Task: estimate the PBE result for a (11-20) film of ordered Ga0.5Al0.5As (around 8 Å thick, {110} surface in the parent cubic setting, substitutional Sb on the outermost As sites).
Answer: electron affinity χ 3.88 eV

Q: What does r²SCAN+D3(BJ) give for a sheet of SiSSe (P3m1) (1-layer slab) (remark: doubtful)?
A: The electron affinity χ is 5.20 eV.

Q: What does HSE06@PBE give for a sheet of SnO (Pmn21) (3 layers)?
A: The electron affinity χ is 3.12 eV.
Experiment gives SnO (P4/nmm) an electron affinity of 3.8 eV (printed film about 4 nm thick, UPS).

Task: estimate the PBE+D3 result for B3 aluminum monophosphide(110) surface (slab thickness = 9.6 Å).
Answer: electron affinity χ 4.53 eV

Q: What does LDA give for ordered Mg0.25Zn0.75S0.5Se0.5(11-20) surface (P3m1) (slab thickness = 9.8 Å)?
A: The electron affinity χ is 3.92 eV.

Task: estimate the SCAN result for ordered PbS0.5Se0.5(11-20) surface (P3m1) (slab thickness = 10.1 Å).
Answer: electron affinity χ 2.90 eV

Q: What does PBE give for epsilon-diindium trisulfide(0001) surface (slab thickness = 8.9 Å)?
A: The electron affinity χ is 5.06 eV.

Task: estimate the HSEsol result for the (010) surface of Hg2ZnTe3 (Imm2) (6.9 Å film).
Answer: electron affinity χ 4.00 eV

Task: estimate the HSE06@PBE result for ordered Ge0.5Si0.5O2(001) surface (P2_1) (slab thickness = 14.1 Å).
Answer: electron affinity χ 4.68 eV

Q: What does LDA give for a sheet of InS (P-6m2) (3 layers)?
A: The electron affinity χ is 4.96 eV.

Task: estimate the r2SCAN result for the (11-20) surface of GaAlNAs (P3m1) (5.3 Å film).
Answer: electron affinity χ 3.97 eV

Task: estimate the HSEsol result for beta-thorium chloride(110) surface (slab thickness = 11.9 Å).
Answer: electron affinity χ 3.82 eV

Task: estimate the r2SCAN result for ordered In0.25Ga0.75As0.25P0.25Sb0.5(010) surface (Cm) (slab thickness = 10.5 Å).
Answer: electron affinity χ 4.05 eV

Task: estimate the HSE06@PBE result for a sheet of Sb2Se3 (Pnma) (3 layers).
Answer: electron affinity χ 4.03 eV
Experimentally, Sb2Se3 (Pnma) has an electron affinity of 4.15 eV.

Task: estimate the r2SCAN result for the (110) surface of MgCdO2 (P4/mmm) (11.5 Å film).
Answer: electron affinity χ 3.44 eV

Q: What does vdW-DF2 give for a sheet of ordered W0.5Mo0.5Te2 (Cm) (1-layer slab)?
A: The electron affinity χ is 4.01 eV.

Task: estimate the PBE+D3 result for BiGaInI(10-10) surface (P6_3mc) (slab thickness = 13.2 Å).
Answer: electron affinity χ 4.54 eV

Q: What does LDA give for ordered In0.5Ga0.5S0.5Te0.5(100) surface (Pmn2_1) (slab thickness = 8.2 Å)?
A: The electron affinity χ is 5.00 eV.

Q: What does r2SCAN give for the (11-20) surface of K2HCl (R-3m) (6.4 Å film)?
A: The electron affinity χ is 0.60 eV.

Task: estimate the PBE result for ordered Ge0.5SiSn0.5C(11-20) surface (P3m1) (slab thickness = 5.2 Å).
Answer: electron affinity χ 4.34 eV

Q: What does PBEsol give for rock-salt barium monotelluride(110) surface (slab thickness = 9.8 Å)?
A: The electron affinity χ is 2.58 eV.
In the lab, BaTe (cubic, Fm-3m) shows an electron affinity of 1.43 eV (298 K).

Task: estimate the HSE06 result for In3AsSb2(100) surface (I-4m2) (slab thickness = 6.8 Å).
Answer: electron affinity χ 4.28 eV

Task: estimate the WC result for SnGe5(010) surface (Imm2) (slab thickness 12.4 Å, H-passivated).
Answer: electron affinity χ 3.80 eV

Q: What does HSE06 give for a sheet of BAs (boron monoarsenide) (P6_3/mmc) (1-layer slab)?
A: The electron affinity χ is 4.02 eV.

Q: What does LDA+SOC give for a sheet of MoSeTe (P6_3mc) (2 ML) (remark: doubtful)?
A: The electron affinity χ is 3.77 eV.

Q: What does HSE03 give for the (11-20) surface of Pb2SnS2Te (P3m1) (8.7 Å film)?
A: The electron affinity χ is 3.38 eV.

Task: estimate the r2SCAN result for the (110) surface of zinc-blende HgSe (F-43m) (8.7 Å film).
Answer: electron affinity χ 4.71 eV

Q: What does PBE+D3 give for AlInO3(010) surface (Cc) (slab thickness = 9.2 Å)?
A: The electron affinity χ is 4.52 eV.

Task: estimate the r2SCAN result for ordered In0.25Ga0.75Sb(11-20) surface (R3m) (slab thickness = 11.2 Å).
Answer: electron affinity χ 4.04 eV

Task: estimate the HSE06@PBE result for chalcopyrite zinc silicon diphosphide(110) surface (I-42d) (slab thickness = 5.7 Å).
Answer: electron affinity χ 5.02 eV

Task: estimate the BLYP result for ordered Si0.5Ge0.5(010) surface (Cm) (slab thickness 4.0 Å, H-passivated).
Answer: electron affinity χ 2.73 eV

Q: What does PBEsol give for ordered SrZr0.5Ti0.5O3(100) surface (I4/m) (slab thickness = 8.4 Å)?
A: The electron affinity χ is 3.11 eV.